Calculated properties

With PBEsol, we obtain for CdZnGa4O8 [F-43m, No. 216] a mean electron effective mass of 0.21 electron masses.
Calculations on CaZnSeTe [R3m, No. 160] with PBEsol yield a mean electron effective mass of 0.28 electron masses.
Calculations on Ge3Si3N8 [R3, No. 146] ((0001) biaxial strain, ε = +1%) with PBE yield a mean electron effective mass of 0.33 electron masses.
Calculations on lead nickel tungstate [Fm-3m, No. 225] with r²SCAN yield a mean electron effective mass of 2.19 electron masses.
Calculations on MoSeS [C2/m] with PBE+D3(BJ) (remark: doubtful) yield a mean electron effective mass of 0.55 electron masses.
With PBEsol, we obtain for Pb2TiSnO6 [Pmm2] (+3.38% shear strain between [100] and [001]) (remark: doubtful) a mean electron effective mass of 0.70 electron masses.
With PBE, we obtain for ScGaSi2O7 [C2, No. 5] a mean electron effective mass of 0.62 electron masses.
With PBE, we obtain for Zn3AlGaO6 [R3m] a mean electron effective mass of 0.24 electron masses.
With RPBE, we obtain for Sc2GaAlO6 [P-6m2] (at 4 GPa) a mean electron effective mass of 0.59 electron masses.
Calculations on Sr3HfTi2O9 [P4/mmm, No. 123] ((100) biaxial strain, ε = +1%) with r²SCAN yield a mean electron effective mass of 0.68 electron masses.
With PBEsol, we obtain for Mg2GeSiO6 [R3, No. 146] (biaxially strained by +1% in the (0001) plane, cell otherwise fixed) a mean electron effective mass of 0.38 electron masses.
Calculations on cubic perovskite lithium tantalate with LDA (remark: doubtful) yield a mean electron effective mass of 0.40 electron masses.
Calculations on a sheet of InSe (-1.2% uniaxial strain in its plane, at right angles to a shortest lattice vector) with PBEsol yield a mean electron effective mass of 0.17 electron masses.
With PBE, we obtain for zirconium titanate [I-4m2, No. 119] (uniaxial strain ∥ [001]: +1.5%) a mean electron effective mass of 0.81 electron masses.
With PBEsol, we obtain for Ba4HfSnO8 [C2/m, No. 12] a mean electron effective mass of 0.50 electron masses.
With r²SCAN, we obtain for YScInN3 [P3m1] a mean electron effective mass of 0.55 electron masses.
With PBE, we obtain for InAuS3 [C2/c] a mean electron effective mass of 0.64 electron masses.
Calculations on YSc2Ga2N5 [Imm2] (-1.6% uniaxial strain along [001]) with r2SCAN+D3(BJ) yield a mean electron effective mass of 0.36 electron masses.
With PBEsol, we obtain for LiInTe2 [I4/mcm] a mean electron effective mass of 0.21 electron masses.
Calculations on GeBi2Sb2I2 [R-3m, No. 166] with vdW-DF-cx (remark: doubtful: the gap is so narrow that the bands may be inverted) yield a mean electron effective mass of 0.07 electron masses.
With WC, we obtain for elpasolite Cs2NaBiF6 [Fm-3m] a mean electron effective mass of 2.88 electron masses.
With r2SCAN+D3(BJ), we obtain for H2TeO4 [P212121] a mean electron effective mass of 0.57 electron masses.
Calculations on CdBe3S2Se2 [P3m1, No. 156] with PBE yield a mean electron effective mass of 0.31 electron masses.
Calculations on NaCuH2S2 [C2, No. 5] with PBE yield a mean electron effective mass of 0.56 electron masses.
With PBE, we obtain for BaPbZr2O6 [P4/mmm, No. 123] (remark: doubtful) a mean electron effective mass of 0.90 electron masses.
With PBEsol, we obtain for GaPO4 [I-4] a mean electron effective mass of 0.56 electron masses.
With PBE, we obtain for Pb2BiVO6 [Pmm2, No. 25] (remark: doubtful) a mean electron effective mass of 2.34 electron masses.
Calculations on MgLu2O4 [I4/mmm, No. 139] with PBE yield a mean electron effective mass of 0.33 electron masses.
With PBEsol, we obtain for NbVO5 [Cm, No. 8] (at 16 GPa) a mean electron effective mass of 1.00 electron masses.
With r2SCAN+D3(BJ), we obtain for MgSn5O6 [P4mm, No. 99] ((001) biaxial strain, ε = +1.5%) a mean electron effective mass of 0.37 electron masses.
With PBE, we obtain for BiIn2GaO6 [R3] a mean electron effective mass of 1.07 electron masses.
With rVV10, we obtain for WMo3Se12 [Pm, No. 6] (remark: doubtful) a mean electron effective mass of 0.77 electron masses.